Computed values

We ran RPBE + Boltzmann transport on Ca2MgPt2 intermetallic (space group Immm) (remark: the same calculation in r2SCAN missed its lab check) and found that its ρph along the a axis at 373 K is 10.4 μΩ cm, its ρb(373 K), phonon-limited is 9.92 μΩ cm, its ρph along the c axis at 373 K is 15.4 μΩ cm and its directionally averaged electron-phonon resistivity at 373 K is 11.5 μΩ cm.

When a gold substitutional on gallium (Au_Ga) in CuAu-ordered Ga0.5Al0.5As (space group P-4m2) (ordered phase of the alloy) is calculated with DD-RSH-CAM, the distance between Au and its nearest neighbor As in the +1 charge state is 2.48 Å, the Au displacement from the ideal lattice site, charge state +1 is 0.12 Å, the distance between Au and its nearest neighbor As in the 0 charge state is 2.49 Å, the Au displacement from the ideal lattice site, charge state 0 is 0.10 Å, the distance between Au and its nearest neighbor As in the -1 charge state is 2.51 Å and the Au displacement from the ideal lattice site, charge state -1 is 0.04 Å.

When a nitrogen monovacancy (V_N) in beta-Si3N4 (charge +2, spin 1/2, on the N site with 3 Si at a mean 1.73 Å, about Cs symmetry, nucleus: N with 3 Si at 1.68 to 1.76 Å, 1.68 Å from the atom with the most spin, mean of 4 alike) is calculated with HSE06 (remark: this charge is never the stable one), the principal component of A(¹⁴N) with the smallest absolute value is 3.23 MHz, the intermediate-magnitude principal value of the ¹⁴N hyperfine tensor is 3.28 MHz, the largest-magnitude principal value of the ¹⁴N hyperfine tensor is 6.87 MHz and the core-polarization contribution to the ¹⁴N isotropic hyperfine coupling constant is -1.00 MHz.

When CHCHCH2O* → CCHCH2O* + H* on Co(0001) is calculated with harmonic transition-state theory on r2SCAN+rVV10//rev-vdW-DF2 (remark: the same calculation in rev-vdW-DF2 missed its lab check on barriers), the log10(k1/s⁻¹), forward step, T = 200 °C is 11.6, the log10(k1/s⁻¹), forward step, T = 300 °C is 11.9, the log10(k1/s⁻¹), forward step, T = 400 °C is 12.1 and the 300 °C reverse rate constant per site at unit coverages, log10(k/s⁻¹) is 8.1.

When the reaction MoCp(NH)* + H* → Mo(NH)* + CpH* on Mo/N-terminated β-Mo2N(001) is calculated with rev-vdW-DF2 (remark: this method missed its lab check; the saddle is only one stage's, and another may be higher; the barrier may be too low, as DFT didn't follow the whole path; DFT didn't follow the whole path; the saddle is mainly another motion than the bond's breaking), the activation barrier from reactants adsorbed at infinite separation is 2.44 eV.

We ran PBE0-D3(BJ)//ωB97X-D3(BJ) on gaseous GaO2 (name: gallium dioxide) (remark: this method's mean absolute error is over its lab check's limit) and found that its EA (adiabatic) is 3.80 eV.

We ran r2SCAN+rVV10 on Sr4Ti3O10:La,Al (RP structure, 1 La_Sr and 1 Al_Ti per 2 f.u.) (lowest in energy of the arrangements tried, cell shape and volume relaxed, space group C2) (remark: not checked against measurements) and found that its mean distance between strontium and its coordinating neighbours is 2.683 Å, its shortest Sr–ligand distance is 2.437 Å, its effective coordination number of Sr is 9.8, its maximum displacement of strontium atoms from their ideal sites is 0.09 Å, its mean distance between lanthanum and its coordinating neighbours is 2.673 Å and its shortest La–ligand distance is 2.569 Å.

When a 5-atom Al cluster on Ru(0001), with a full layer of H in fcc hollows is calculated with r2SCAN+rVV10 (remark: this method missed its lab check; reactions weren't searched for, so a lower one may exist), the energy of the surface-bond-breaking configuration relative to the lowest-energy intact configuration is -0.51 eV.